{"compound": "aqueous-phase [Zn(CH₄N₂S)(H₂O)₅]2+", "system": "octahedral, singlet, ligand bound by 1 S; ligand, in any protonation state: thiourea", "method": "ωB97M-V/SMD//B3LYP-D4 with no outer waters", "HOMO energy [eV]": -9.331, "LUMO energy (may be a diffuse state) [eV]": 0.323, "continuum solvation energy [kJ/mol]": -846.9, "dipole moment (about the center of mass) [D]": 9.79}
{"compound": "aqueous-phase [Hf(HPO₄)(H₂O)₆]2+", "system": "dodecahedral, singlet, ligand bound by 2 phosphoryl O, protonated at phosphoryl O; ligand, in any protonation state: phosphate", "method": "ωB97M-V/SMD//B3LYP-D4 with no outer waters", "HOMO energy [eV]": -10.880, "LUMO energy (may be a diffuse state) [eV]": 0.328, "continuum solvation energy [kJ/mol]": -1161.4, "dipole moment (about the center of mass) [D]": 26.72}
{"compound": "[RuF₂(OH)₃(H₂O)]²⁻ in aqueous solution", "system": "octahedral, S = 1/2", "method": "ωB97M-V/SMD//B3LYP-D4 with no outer waters", "HOMO energy [eV]": -7.374, "LUMO energy (may be a diffuse state) [eV]": 0.933, "continuum solvation energy [kJ/mol]": -988.2, "dipole moment (about the center of mass) [D]": 6.76}
{"compound": "neutral complex [CrF₃(H₂O)₃] in water", "system": "S = 3/2 state in an octahedral environment", "method": "ωB97M-V/SMD//B3LYP-D4 with no outer waters", "remark": "a structure keeps a stray imaginary mode", "HOMO energy [eV]": -10.216, "LUMO energy (may be a diffuse state) [eV]": 0.575, "continuum solvation energy [kJ/mol]": -183.1, "dipole moment [D]": 9.14}
{"compound": "aqueous [Fe(C2H3N3)(H2O)5]³⁺", "system": "octahedral, sextet, ligand bound by 1 ring N, protonated at ring N; ligand, in any protonation state: 1,2,3-triazole", "method": "ωB97M-V/SMD//B3LYP-D4 with no outer waters", "HOMO energy [eV]": -10.754, "LUMO energy (may be a diffuse state) [eV]": -2.734, "continuum solvation energy [kJ/mol]": -1770.3, "dipole moment (about the center of mass) [D]": 7.65}
{"compound": "[Au(S₂O₃)(H₂O)]- in aqueous media", "system": "linear, singlet, ligand bound by 1 S; ligand, in any protonation state: thiosulfate", "method": "ωB97M-V/SMD//B3LYP-D4 with no outer waters", "HOMO energy [eV]": -8.523, "LUMO energy (may be a diffuse state) [eV]": 0.565, "continuum solvation energy [kJ/mol]": -377.2, "dipole moment (about the center of mass) [D]": 24.05}
{"compound": "aqueous [Bi(OH)(H2O)5]²⁺", "system": "pentagonal pyramidal, singlet", "method": "ωB97M-V/SMD//B3LYP-D4 with no outer waters", "HOMO energy [eV]": -11.150, "LUMO energy (may be a diffuse state) [eV]": 0.528, "continuum solvation energy [kJ/mol]": -963.4, "dipole moment (about the center of mass) [D]": 5.68}
{"compound": "[TaF₄(OH)₂]- in aqueous media", "system": "octahedral structure, 2S + 1 = 1", "method": "ωB97M-V/SMD//B3LYP-D4 with no outer waters", "HOMO energy [eV]": -11.455, "LUMO energy (may be a diffuse state) [eV]": 0.896, "continuum solvation energy [kJ/mol]": -258.4, "dipole moment (about the center of mass) [D]": 6.82}
{"compound": "C₄H₂O₄²⁻ in water", "system": "singlet; ligand, in any protonation state: maleate", "method": "ωB97M-V/SMD//B3LYP-D4 with no outer waters", "HOMO energy [eV]": -9.112, "LUMO energy (may be a diffuse state) [eV]": 1.179, "continuum solvation energy [kJ/mol]": -893.0, "dipole moment (about the center of mass) [D]": 7.71}
{"compound": "neutral complex [Hf(C₃H₄O₃)(OH)₂(H₂O)₃] in water", "system": "pentagonal bipyramidal, singlet, ligand bound by 1 alcohol O and 1 carboxyl O; ligand, in any protonation state: L-lactate", "method": "ωB97M-V/SMD//B3LYP-D4 with no outer waters", "HOMO energy [eV]": -9.600, "LUMO energy (may be a diffuse state) [eV]": 0.618, "continuum solvation energy [kJ/mol]": -208.3, "dipole moment [D]": 15.59}
{"compound": "neutral complex [Ge(H₃SiO₄)₂(OH)₂] in water", "system": "tetrahedral, singlet, ligand bound by 2 O, protonated at O ×6; ligand, in any protonation state: silicate", "method": "ωB97M-V/SMD//B3LYP-D4 with no outer waters", "HOMO energy [eV]": -11.472, "LUMO energy (may be a diffuse state) [eV]": 0.359, "continuum solvation energy [kJ/mol]": -136.2, "dipole moment [D]": 7.96}
{"compound": "aqueous [Ca(C2H3O2)(H2O)6]⁺", "system": "dodecahedral, singlet, ligand bound by 2 carboxyl O; ligand, in any protonation state: acetate", "method": "ωB97M-V/SMD//B3LYP-D4 with no outer waters", "HOMO energy [eV]": -10.126, "LUMO energy (may be a diffuse state) [eV]": 0.390, "continuum solvation energy [kJ/mol]": -371.9, "dipole moment (about the center of mass) [D]": 15.82}